Simulation summary

| crystal | system | method | remark | energy change on desorption of the etch product [eV] |
|---|---|---|---|---|
| fluorinated (110)-oriented rutile SnO₂ with a surface fluorine concentration of 9.3 atoms nm⁻² | reaction Sn(OiPr)* + 3 F* → Sn vacancy + SnF3(OiPr)(g) at a top Sn atom (originally bonded to 5 O and 1 F), 1.29 nm² cell | r2SCAN+rVV10 | not checked against measurements; a state may be metastable; sensitive to the slab's thickness | 5.95 |
| amorphous-phase AlF₃ | reaction Al(py)* + 3 F* → Al vacancy + AlF3(py)(g) (py = pyridine) at a top Al atom (originally bonded to 5 F), 1.39 nm² cell | rev-vdW-DF2//r2SCAN+rVV10 | not checked against measurements; one site of one small amorphous model | 3.07 |